formula; symmetry; functional; bulk modulus B0 [GPa]
Ni8Li3Cu; P-3m1; PBEsol; 140
PbSiCSn; R3m; LDA; 60
orthorhombic MoTi3Si2; No. 42; HSE06; 182
RbLi2Bi; R-3m; PBEsol; 16
trigonal GaRbGeBr6; No. 149; PET-OMat-S (machine-learned potential); 13
monoclinic ThCaI6; No. 12; PET-MAD-S 1.6+D3(BJ) (machine-learned potential); 11
Sc2TiN3; I4/mmm; SevenNet-l3i5 (machine-learned potential); 228
orthorhombic GaAl2Mn6Si3; No. 71; MACE-MPA-0 (machine-learned potential); 120